First-principles data

spinel zinc ferrite (Fd-3m), ion: H, by: interstitial, directions: 1 / a search for hops corrected in HSE06 (with a learned potential, which alone relaxed some or all structures) / hydrogen interstitial migration energy along the most favorable pathway (HSE06) 0.434 eV